KNa₂CrO₄ (space group No. 121), (100) surface plane, 5.7 Å thin film by r²SCAN → nearest-neighbor distance averaged over all atoms 1.932 Å, slab thickness between the outermost nuclei 4.659 Å, shortest interatomic distance 1.659 Å
Ti3InN (space group C2/m), (100) surface, 8.9 Å film by r²SCAN → nearest-neighbor distance averaged over all atoms 2.206 Å, slab thickness between the outermost nuclei 6.935 Å, shortest interatomic distance 1.987 Å
MgCdS₂ (space group No. 8), (010) surface plane, 6.1 Å thin film by HSE06 → nearest-neighbor distance averaged over all atoms 2.421 Å, slab thickness between the outermost nuclei 4.365 Å, shortest interatomic distance 2.359 Å
YTaN₂ (space group No. 166), (101̄0) surface plane, 5.6 Å thin film by r²SCAN → nearest-neighbor distance averaged over all atoms 2.058 Å, slab thickness between the outermost nuclei 4.537 Å, shortest interatomic distance 1.871 Å
magnesium orthosilicate (Mg₂SiO₄) (space group No. 70), (001) surface plane, 8.1 Å thin film by HSE06 → nearest-neighbor distance averaged over all atoms 1.741 Å, slab thickness between the outermost nuclei 6.877 Å, shortest interatomic distance 1.625 Å
Ti₂VSi₂Ge (space group No. 65), (010) surface plane, 12.8 Å thin film by r²SCAN → nearest-neighbor distance averaged over all atoms 2.558 Å, slab thickness between the outermost nuclei 11.19 Å, shortest interatomic distance 2.501 Å
Y2S3 (space group Pnma), (010) surface, 5.7 Å film by HSE06 → nearest-neighbor distance averaged over all atoms 2.620 Å, slab thickness between the outermost nuclei 5.969 Å, shortest interatomic distance 2.539 Å
TaNb2W2Mo (space group Amm2), (010) surface, 9.0 Å film by r²SCAN → nearest-neighbor distance averaged over all atoms 2.725 Å, slab thickness between the outermost nuclei 6.934 Å, shortest interatomic distance 2.672 Å
Ca₂IrZn₆ (space group No. 164), (0001) surface plane, 17.9 Å thin film by r²SCAN → nearest-neighbor distance averaged over all atoms 2.681 Å, slab thickness between the outermost nuclei 16.06 Å, shortest interatomic distance 2.537 Å
ReSeTe (space group P-1), sheet, 2 layers by HSE06+D3 → nearest-neighbor distance averaged over all atoms 2.514 Å, distance between the outermost atomic planes 10.51 Å, average layer-to-layer distance 6.773 Å
Nb₂Mo₂S₃Se₅ (space group No. 8), ultrathin sheet, 1-layer-thick film by r²SCAN+D3(BJ) → nearest-neighbor distance averaged over all atoms 2.484 Å, distance between the outermost atomic planes 3.465 Å, cell length a 3.336 Å, lattice parameter b 11.55 Å
CdZn3Se3Te (space group P3m1), (11-20) surface, 10.3 Å film by HSE06 → nearest-neighbor distance averaged over all atoms 2.488 Å, slab thickness between the outermost nuclei 9.645 Å, shortest interatomic distance 2.376 Å
In₂GaP₂Sb (space group No. 44), (010) surface plane, 6.3 Å thin film by HSE06 → nearest-neighbor distance averaged over all atoms 2.482 Å, slab thickness between the outermost nuclei 4.416 Å, shortest interatomic distance 2.398 Å
La₃ZnIn₂ (space group No. 123), (110) surface plane, 8.0 Å thin film by r²SCAN → nearest-neighbor distance averaged over all atoms 3.292 Å, slab thickness between the outermost nuclei 5.371 Å, shortest interatomic distance 3.161 Å
IrPTe, (100) surface slab, thickness: approx. 10 Å, indexing: ordered cell, substitution: Se for outermost Te by PBEsol → nearest-neighbor distance averaged over all atoms 2.340 Å, distance between the outermost atomic planes 7.771 Å, first-neighbor distance from a substitutional site to the film's host atoms 2.351 Å
CaCoNiGe₂ (space group No. 119), (100) surface plane, 7.9 Å thin film by r²SCAN → nearest-neighbor distance averaged over all atoms 2.430 Å, slab thickness between the outermost nuclei 6.429 Å, shortest interatomic distance 2.269 Å